DFT results

Formula; Symmetry; System; Theory; Remark; Result
AlAs; F4̄3m; coherent twin boundary with (111) as the twin plane, rotation twin, 3% tensile strain normal to the plane, including the work done against that constant stress, repeat distance 34 Å; HSE06 on r2SCAN geometries; "not checked against measurements; a shift away from the gap comes only from the repetition"; "calculated bandgap narrowing -0.042 eV; valence-band offset relative to the perfect crystal (positive when the edge is higher) 0.012 eV; conduction-band-edge shift with respect to the defect-free crystal, ΔE_CBM 0.053 eV"
amorphous InGaZnO4; -; "O atom (bonded to 3 In and 1 Zn; 3.63 Å from the defect) at an O vacancy (charge +2; the missing O was bonded to 1 Ga and 3 Zn; nearest metals Zn at 2.1 Å, Zn at 2.6 Å, Zn at 2.7 Å, Ga at 2.9 Å and In at 3.5 Å)"; HSE06 on r2SCAN geometries; "such values missed their lab check; a learned potential made the glass"; electric quadrupole coupling constant C_Q of the O-17 nucleus -3.45 MHz
In2O3 (Ia-3) with Zr on 6.25% of the In sites (1.9×10²¹ cm⁻³); -; periodic array of neutral dopants, site beside 6 O, at the undoped r2SCAN lattice, site symmetry 2, no spin-orbit coupling; TASK on r2SCAN geometries; "the same calculation in HSE06 missed its lab check; another form is close in energy, and other methods may prefer it"; calculated dopant-induced band-gap change ΔEg between host-derived band edges 0.164 eV
otherwise clean Si0.5Ge0.5(001)-2×1, strained to the lattice of Si (−2.0%); -; "reaction SiCl3* → SiCl2* + Cl* (decomposition of an adsorbed fragment; the group's Cl moves to a surface Si atom that is two bonds from its site, and its Si atom bonds to a surface Ge atom that is two bonds from its site) at the two atoms of one dimer (Si-SiCl3 and Si-Cl), 2.36 nm² cell"; r2SCAN+rVV10; "not checked against measurements; one random arrangement of the alloy; the reference surface relaxed to a lower form"; reaction energy for forming the product at the most favorable site found -0.49 eV
Pca2₁ HfO₂ with Lu on 12.5% and Nb on 12.5% of the cation sites; -; mechanically free, single Hf₂₄Lu₄Nb₄O₆₄ SQS, monodomain, long axis as 1, polarization as 3, sign of P taken from the fluorite reference; r2SCAN+rVV10; not checked against measurements; "elastic tensor component C44 92 GPa; elastic tensor component C55 91 GPa; elastic tensor component C66 133 GPa"
amorphous SiO₂ with a methylated surface, used as a model of SiOCH, having 2.8 Si-CH₃ and 1.4 OH per square nanometer; -; "reaction Si(OH)(OtBu)3 → C12H27O4Si* + H* (by O-H scission, opening one of the surface's Si-O bonds; Si(OH)(OtBu)3 = tris(tert-butoxy)(hydroxy)silane), slab cell with a surface area of 1.45 nm²"; ωB97M-V//r2SCAN+rVV10; "not checked against measurements; one patch of a glass that a learned potential made; the slab may have a lower form"; annealed-surface reaction energy, separated reactants to adsorbed products -1.87 eV
bare (0001) surface of α-Al₂O₃; -; ordered monolayer of the carboxylic acid C12H24O2 (R-COOH → RCOO* + H*, R = undecyl, H* on a surface anion), surface density 5.11 molecules per nm², 1 in each cell; rev-vdW-DF2; -; "tail gauche bond count 0 per cell; mean number of surface anchoring bonds 1 per molecule; adsorbate–surface O–Al bond length 1.79 Å"
acac adsorbed on Ru(10-15); -; acac: acetylacetonate; r2SCAN+rVV10//rev-vdW-DF2; the same calculation in rev-vdW-DF2 missed its lab check; formation energy E_f with respect to gaseous CH₄, H₂O and H₂ 3.26 eV